First-principles data

According to r2SCAN, the hexagonal DyTaB4 (0001) surface (P6/mmm) has a workfunction of 3.39 eV. According to r2SCAN, from the Fermi surface, tetragonal Zr5N4 (I4/m) has a mean plasma energy ħω_p of 3.99 eV. According to HSE06, CsMg3GeBi (P4/nmm) has a net spin moment of 0.00 μB/atom. According to r2SCAN+DMFT at 600 K with no U on the anions, orthorhombic VO (Cmcm) has a photon energy at α = 5 × 10⁴ cm⁻¹ for an insulator in DMFT of 1.8 eV, a DMFT solar absorptance of a 200 nm film of 53 %, an α(633 nm) from DMFT of 8.2 per μm and a paramagnetic-phase gap from DMFT optics of 1.3 eV. At the r2SCAN level, monoclinic TiNiCu3 (Cm) shows a ρ of 8.23 g/cm^3, an atomization energy per atom of 4.38 eV atom⁻¹ and a total density of states (TDOS) at EF of 0.378 per eV per atom. According to Boltzmann equation in r2SCAN, LuBeCrO4 (Pnma) (remark: without scattering by spins) has a lattice thermal conductivity anisotropy ratio κ_max/κ_min at 300 K (BTE, r2SCAN) of 2.77, a lowest directional κL at 300 K (r2SCAN) of 4.40 W/(m K) and an orientation-averaged phonon thermal conductivity at 300 K from r²SCAN Boltzmann transport calculations of 7.83 W/(m K). According to HSE06 with independent particles, TaNbO5 (Cc) (wavelength: 193) has an α_HSE06(193 nm) of 88.11 per μm, an electronic dielectric constant ε∞ (HSE06, IPA) of 4.77 and a HSE06 Abbe number of 25.6. According to r2SCAN+rVV10, Cs2SnSiTe4 (P21/c) (temperature: 300) has a largest eigenvalue of κ_lat (r2SCAN, phonon BTE, T = 300 K) of 0.23 W/(m K), an average LTC at 300 K excluding isotope scattering, from r2SCAN Boltzmann transport calculations of 0.22 W/(m K), a proportion of heat-carrying phonon scattering due to four-phonon interactions in an r2SCAN BTE calculation at 300 K of 15.1 %, a mean free path above which phonons carry half of the heat at 300 K (Boltzmann transport, r²SCAN) of 6.7 nm, a BTE-calculated LTC along the a axis at 300 K using r2SCAN of 0.21 W/(m K) and a b-axis lattice thermal conductivity at 300 K from the Boltzmann transport equation with r2SCAN of 0.22 W/(m K). According to HSE06, monoclinic GaP (Cm) has a theoretical Eg of 1.58 eV. Experiment gives GaP (phase not stated) a band gap of 2.26 eV (near room temperature). At the Boltzmann transport at a constant relaxation time (r2SCAN's bands fitted to HSE06's, with spin-orbit coupling) level, orthorhombic NaInBiSb3 (Pnma) (temperature: 600, bands: hse06, doping: 19) shows an n-type Seebeck coefficient S (10¹⁹ cm⁻³, 600 K, CRTA) of -316 μV/K, an electron inertial (conductivity) effective mass at 600 K for n = 10¹⁹ cm⁻³ of 0.30 mₑ, a Nv*K* (n-type, 10¹⁹ cm⁻³, 600 K) of 2.9, a power factor S²σ at optimal electron doping at 600 K for a relaxation time of 10 fs of 22.1 μW/(cm K²), a maximum n-type power factor along the best axis at 600 K (τ = 10 fs) of 43.9 μW/(cm K²) and an n-type PF_best/PF_worst at 600 K and the optimal doping for the best axis of 14.9. According to r2SCAN, the monoclinic In2Ga2Hf5O16 (60-1) surface (C2/m) has a surface energy σ of 1.02 J m⁻². According to G0W0 from HSE06 with spin-orbit coupling, rhombohedral GeSe (R-3m) has a signed inversion gap at the G0W0 level (negative when bands are inverted) of 0.58 eV and a classification margin from one-shot GW of 0.58 eV. According to Boltzmann equation in r2SCAN+U, with Mn's mass set to 24.3, trigonal Mg2MnF6 (P-31m) (temperature: 300, mass of: Mn, mass: 24.3) (remark: without scattering by spins) has a b-axis lattice thermal conductivity κl at T = 300 K from Boltzmann transport theory in r2SCAN+U, with one element assigned a different mass of 11.06 W/(m K) and a r²SCAN+U Boltzmann transport lattice thermal conductivity κ_lat along c at 300 K with one element assigned a different mass of 7.07 W/(m K). According to r2SCAN+U, Li2FeRhO4 (Imma) has a ΔEf of -1.72 eV atom⁻¹. According to r2SCAN, harmonic, orthorhombic Na2CuVO4 (Pmn21) has a lowest zone-center optical phonon frequency from r2SCAN (imaginary modes shown as negative) of 62 cm-1, a highest Γ-point phonon frequency without LO-TO splitting (r2SCAN) of 823 cm-1, a lowest cell-doubling phonon frequency (r2SCAN, negative if imaginary) of 21 cm-1, a largest imaginary phonon frequency (r2SCAN, given as negative, 0 if none) of 0 cm-1, a max. phonon freq. (r2SCAN) of 869 cm-1 and an average phonon frequency (r2SCAN) of 326 cm-1. According to r2SCAN, the cubic SrNbO3 (100) surface has a workfunction of 2.50 eV.